DFT results

Calculations on orthorhombic Y₂NiZnSi₂ [#25] with DFT-r2SCAN yield a magnetization M of 0.00 μB per atom.
With Boltzmann equation in PBEsol, we obtain for Na6OTe2 [P-3m1] (temperature: 300, grain: 20) a mean κL at room temperature (BTE, PBEsol) of 0.98 W m⁻¹ K⁻¹, a smallest principal value of the PBEsol BTE lattice thermal conductivity tensor at room temperature of 0.91 W m⁻¹ K⁻¹, a ratio of κph in the most conductive direction to that in the least conductive (300 K, Boltzmann equation, PBEsol) of 1.23, an average phonon linewidth-to-frequency ratio at room temperature from the Boltzmann transport equation with PBEsol of 6.35 %, a coherence fraction κC/κL at room temperature (PBEsol, BTE) of 21.30 % and an average lattice thermal conductivity for a grain size of 20 nm at room temperature (BTE, PBEsol) of 0.719 W m⁻¹ K⁻¹.
With DFT-r2SCAN, we obtain for hexagonal Ba₃DyRuIrO₉ [#186] (remark: 4f levels left out) a calculated minimum vertical gap between the valence and conduction bands of 0.29 eV.
With DFT-r2SCAN, we obtain for a (001)-oriented monoclinic Ba₂NdAlO₅ surface [#4] a surface formation energy of 0.97 J/m².